Simulation summary

When B(Al) in alpha-AlF3 (best-case growth conditions for incorporation, μ_B = 0 eV and μ_Al = -3.5 eV with the elemental standard states as zero) is calculated with r²SCAN with HSE06 band edges + a polaron self-interaction correction (remark: not checked against measurements), the defect formation energy at the valence band maximum (q = +1) is -0.59 eV.
We ran r²SCAN on hydrogen interstitial (H_i) in a-In-Ga-Zn-O with In:Ga:Zn = 2:1:1 (+1 charge state, Zn–OH–In hydroxyl, d(Zn–O) = 1.98 Å, d(In–O) = 2.06 Å, d(H···O) = 1.73 Å to the next O) (remark: a learned potential made the glass; this method's wavenumbers just missed their lab check) and found that its harmonic O-H stretching frequency is 3277 cm-1, its O-H bond length is 0.985 Å and its Bader charge on H is 0.60 e.
When the reaction MoO* → Mo* + O* on Mo/Si-terminated tetragonal MoSi2(110) is calculated with r²SCAN+rVV10//rev-vdW-DF2 (remark: this method puts whole depositions too far uphill), the ΔE_r (each adsorbed species calculated separately) is 0.21 eV.
We ran LDA on α-PbO2-type TiO2 with 1 In for Ti and 1 P for Ti in 8 formula units (lowest arrangement found, stress-free) (remark: the same calculation in r2SCAN+rVV10 missed its lab check; these methods wrongly put other TiO2 phases below rutile; the α-PbO2-type cell's phonons weren't tested) and found that its total energy with respect to the rutile phase is -43.9 meV per formula unit.